Calculated properties

[r²SCAN+rVV10] ZnMe2 adsorbed on hydroxylated bixbyite In2O3(111), with 3.4 bridging OH per nm², coverage 0.56 per nm², intact (remark: at best metastable, as a reacted form is lower in r2SCAN+rVV10): E_def,surf = 0.09 eV, E_def(adsorbate) = 0.32 eV, interaction energy between the deformed adsorbate and the deformed surface = -1.47 eV, dispersion component of the adsorption energy from the nonlocal correlation functional = -0.36 eV